Simulation summary

PtCo₂NiGe₄ in No. 6 by DFT-LDA (remark: doubtful: it includes the strain energy of another functional's geometry) => excess enthalpy over a mechanical mixture of Pm PtNi₃Ge₄ and Pm PtCo₃Ge₄ -2.082 meV per atom